First-principles data

Formula; Space group; System; Functional; Remark; Result
the gas-phase dissociative ionization e⁻ + MgH(OEt) → MgH⁺ + OEt + 2 e⁻; -; -; r2SCAN-D4//ωB97X-D3(BJ); "not checked against measurements; a structure keeps a stray imaginary mode"; thermochemical threshold energy at 0 K 10.94 eV
AlN; -; hafnium substitutional on aluminum, charge +1, atom: Al with 4 N at 1.88 to 1.96 Å, 4.9 Å from the defect; PBEsol ΔSCF on r2SCAN geometries; such values missed their lab check, which had only other elements; core-level Al 2p binding-energy shift (relative to the perfect crystal) 0.56 eV
α-quartz SiO2; P3221; F on O's site next to a vacancy of Si, in its lowest form at each charge; DFT-HSE06; "the supercell may bias an open shell's anisotropy; it may have changed its form; not checked against measurements"; transition level above the valence band top at +2% biaxial strain in the (001) plane (+1/0) 2.333 eV
Si vacancy near the SiO2/Si0.75Ge0.25(001) interface (Si0.75Ge0.25 strained to Si); -; 0.6 Å into the Si0.75Ge0.25 from interface 2, at a site bonded to 2 O + 2 Si, Fermi level at the VBM of Si0.75Ge0.25, against Si; HISS; "one site in one model; includes a wider rearrangement of the stack; not converged with the cell's size; not checked against measurements"; "formation energy (charge +1) 2.37 eV; formation energy (charge 0) 2.55 eV; formation energy (charge -1) 4.47 eV; formation energy (charge -2) 5.58 eV"
SiO2 film on the Si(110) substrate; -; "O atom (bonded to 2 Si at 1.61 Å with an angle of 145°; 3.5 Å from the defect's centre; 5.0 Å into the amorphous SiO2 from the interface) at an O vacancy (charge 0; 3.4 Å into the amorphous SiO2 from the interface) in a stack"; r2SCAN ΔSCF on HSE06 geometries; "atoms' shifts narrowly missed their lab check; one small model of the interface"; core-level O 1s binding-energy shift (relative to the mean line inside the amorphous SiO2 without the defect) -0.18 eV
one Nb atom on free-standing graphene with a Stone-Wales defect; -; -; r2SCAN+rVV10; not checked against measurements; barrier to pass through the sheet from where it lands 3.65 eV
amorphous InGaZnO4 surface bearing 6.9 OH groups per nm²; -; "reaction O-H* + O-AlCl2* → (O)2AlCl* + HCl (later ligand exchange; following O-H* + AlCl3 → O-AlCl2* + HCl; the grafted Al is bonded to one O and one OH of the surface), 1.16 nm² supercell"; r2SCAN+rVV10; "this method missed its lab check on barriers; may be largely strain; one patch of a glass that a learned potential made; other bonds change too; the products lie above the transition state; the saddle covers only part of the step"; overall barrier (largest rise from any state to a later one, desorption included) 1.85 eV
Mg in place of one Ta atom 3.3 Å below the Si-terminated TaSi2(10-12) surface; -; -; RPBE on rescaled rev-vdW-DF2 geometries; the same calculation in rev-vdW-DF2 missed its lab check on pure metals; "substitution energy (Mg taken from solid Mg, Ta returned to solid Ta) 2.44 eV; segregation energy (from the like site 4.2 Å deep, negative if this site is favored) -0.36 eV"